Within r²SCAN, ZnInGa₅ (P4/mmm) is found to have a principal EFG component Vzz at the Zn site of -0.46 ×10²¹ V/m², an asymmetry parameter of the electric field gradient at Zn of 0.00, a magnitude of the Zn quadrupole coupling constant of 1.37 MHz, a position of the highest-frequency peak in the zinc NQR spectrum of 0.411 MHz, a principal EFG component Vzz at the In site of 3.39 ×10²¹ V/m² and an asymmetry parameter of the electric field gradient at In of 0.00.
Cs₈Sb₂Po (Immm) was studied in r²SCAN+rVV10, where its volume equals 50.5 Å^3/atom.
Within r²SCAN+rVV10, δ-cesium lead triiodide (Pnma) is found to have a conduction-band effective mass along b of 0.24 mₑ, an electron m* (∥ a) of 1.1 mₑ and an electron effective mass along the c axis of 37 mₑ.
Within r²SCAN+rVV10, Ra₂GaGeN (P2₁/m) is found to have a first-neighbor distance r(Ga–N) of 1.89 angstrom, a first-neighbor distance r(Ga–Ge) of 2.52 angstrom and a first-neighbor distance r(Ra–N) of 2.80 angstrom.
Pa2PuO7 (R-3m) was studied in r²SCAN, where its calculated smallest direct gap equals 1.34 eV.
Mn₂Ga₂Ge (C2/m) was studied in r²SCAN, where its average Bader volume of Mn equals 12.3 Å^3, its average Bader volume of Ga equals 17.5 Å^3 and its average Bader volume of Ge equals 18.8 Å^3.
Within r²SCAN shifted to the HSE06 gap, LiGaSnO₄ (Imma) is found to have a direct optical absorption onset E_onset at 1 μm⁻¹ of 5.02 eV, a calculated offset of the absorption onset above the band gap of 0.50 eV, a direct optical absorption onset E_onset at 10 μm⁻¹ of 5.50 eV, an optical absorption coefficient for vertical transitions at a wavelength of 589 nm of 0.00 per μm and a limiting efficiency of a 0.5-micrometre-thick solar cell based on the direct absorption spectrum of 0.0 %.
Within r²SCAN, ScPd₂Al (P6₃/mmc) is found to have an average QTAIM charge of Sc of 1.67 e, an average QTAIM charge of Pd of -1.63 e and an average QTAIM charge of Al of 1.59 e.
LiTl2Pu3O12 (R-3m) was studied in r²SCAN, where its E_above_hull equals 111 meV atom⁻¹, its E_coh equals 4.85 eV/atom, its density equals 7.47 g/cc and its heat of formation with spin-orbit effects included equals -2.166 eV/atom.
Fe3Pu(BO3)4 (C2) was studied in HSE, where its calculated electronic band gap equals 2.23 eV.
LiCe₂HO₃ (Immm) was studied in r²SCAN, where its H 1s orbital occupancy per atom equals 1.3 and its mean energy of the filled hydrogen 1s states measured from the valence band edge equals -4.58 eV.
Within r²SCAN, MoCo₂Ge₃ (Pmc2₁) is found to have an average Bader volume of Mo of 15.1 Å^3, an average Bader volume of Co of 12.1 Å^3 and an average Bader volume of Ge of 15.3 Å^3.